| compound | method | remark | reaction energy for separately adsorbed reactants and products [eV] |
|---|---|---|---|
| CNH(ads) → CN(ads) + H(ads) on Al-terminated θ-phase CuAl2(001) | r²SCAN+rVV10//rev-vdW-DF2 | not checked against measurements; the surface itself rearranges | -0.06 |